According to HSE06, C at the As position complexed with an As-site vacancy (C_As–V_As) in zincblende GaAs (F-43m) (charge +1, spin 1/2, about Cs symmetry, nucleus: As with 4 Ga at 2.45 to 2.48 Å, 2.45 Å from the atom with the most spin, mean of 2 alike) (remark: this charge is never the stable one; the isotropic part lacks core polarization; in a test radical the isotropic part was over 25% off the all-electron value) has a ⁷⁵As isotropic hfcc of 26.0 MHz and a ⁷⁵As dipolar hyperfine coupling A_dip (A∥ = A_iso + 2A_dip) of 9.43 MHz.